First-principles data

When face-centered cubic Au (-1.5% equibiaxial strain in (110)) is calculated with PBEsol (remark: doubtful), the energy relative to the unstrained cell is -0.390 meV/atom. When hexagonal Be (space group P63/mmc, No. 194) (+2.4% [0001] uniaxial strain, lateral dimensions fixed) is calculated with r2SCAN (remark: doubtful), the energy relative to the unstrained cell is 5.661 meV/atom. When hexagonal SiGe (space group P-6m2, No. 187) (+2.4% equibiaxial strain in (0001)) is calculated with Tersoff (force field), the energy relative to the unstrained cell is 14.70 meV/atom and the mean in-plane stress, positive in tension is 4.443 GPa. When hexagonal GaN (-2.25% equibiaxial strain in (0001)) is calculated with AM05, the energy relative to the unstrained cell is 16.33 meV/atom and the mean in-plane stress, positive in tension is -10.43 GPa. When tetragonal GaBAs2 (space group P-4m2, No. 115) (-1.2% [110] uniaxial strain) is calculated with SCAN, the energy relative to the unstrained cell is 1.054 meV/atom and the uniaxial stress, positive in tension is -1.577 GPa. When tetragonal NbSiAs (space group P4/nmm, No. 129) (-3.6% equibiaxial strain in (001)) is calculated with PET-OMat-S (machine-learned potential), the energy relative to the unstrained cell is 46.44 meV/atom and the mean in-plane stress, positive in tension is -13.75 GPa. When Ag (space group Fm-3m) (+4.5% shear strain between [001] and [110]) is calculated with PBE (remark: doubtful), the energy relative to the unstrained cell is 2.177 meV/atom. We ran PET-OMAD-S (machine-learned potential) on trigonal ScAlN2 (space group P3m1, No. 156) (+1.2% equibiaxial strain in (0001)) and found that its energy relative to the unstrained cell is 2.214 meV/atom and its mean in-plane stress, positive in tension is 2.152 GPa. When trigonal SnSi3 (space group P3m1, No. 156) (+1% equibiaxial strain in (0001)) is calculated with LAK, the energy relative to the unstrained cell is 2.673 meV/atom and the mean in-plane stress, positive in tension is 1.774 GPa. When ZnO (space group F-43m) (+1.5% biaxial strain in the (111) plane) is calculated with Tersoff (force field), the energy relative to the unstrained cell is 3.652 meV/atom and the mean in-plane stress, positive in tension is 3.317 GPa. We ran PET-OMat-S (machine-learned potential) on cubic ReO3 (space group Pm-3m) (+1.2% biaxial strain in the (001) plane) and found that its energy relative to the unstrained cell is 7.375 meV/atom and its mean in-plane stress, positive in tension is 7.038 GPa. We ran r2SCAN on cubic BAs (space group F-43m, No. 216) (+1.2% equibiaxial strain in (110)) and found that its energy relative to the unstrained cell is 4.181 meV/atom and its mean in-plane stress, positive in tension is 4.267 GPa. When rock-salt PbSe (space group Fm-3m) (+3.6% uniaxial strain along [001], other dimensions held) is calculated with PBEsol, the energy relative to the unstrained cell is 13.45 meV/atom and the uniaxial stress, positive in tension is 3.933 GPa. We ran r2SCAN on CuAu-ordered Ga2PAs (space group P-4m2) (-3% biaxial strain in the (001) plane) and found that its energy relative to the unstrained cell is 17.89 meV/atom and its mean in-plane stress, positive in tension is -4.569 GPa. We ran LDA on fluorite-type PtGa2 (-2% equibiaxial strain in (110)) (remark: doubtful) and found that its energy relative to the unstrained cell is 6.408 meV/atom. We ran PBE+D3(BJ) on antifluorite Li2Se (-1% equibiaxial strain in (111)) and found that its energy relative to the unstrained cell is 0.995 meV/atom and its mean in-plane stress, positive in tension is -0.961 GPa.